Bi₂Sb₂Se₃Te₃, neutral tellurium vacancy (V_Te) (next to 3 Sb) in a sheet, 20-atom host supercell by LDA (remark: doubtful) => electron affinity (EA) 4.96 eV